Computed values

We ran rSCAN on tetragonal FePt6Zn (P4/mmm) (remark: doubtful: it includes the strain energy of another functional's geometry) and found that its heat of formation is -0.3 eV per atom.
When monoclinic HgAlInSe2Te2 (C2) is calculated with MACE-MPA-0+D3(BJ) (machine-learned potential), the heat of formation is -0.4 eV per atom.
We ran vdW-DF-cx on K3MoS4 (I-43m) (remark: doubtful: it includes the strain energy of another functional's geometry) and found that its heat of formation is -1.2 eV per atom.
When monoclinic AsOF (P2_1) is calculated with SevenNet-0+D3(BJ) (machine-learned potential), the heat of formation is -1.6 eV per atom.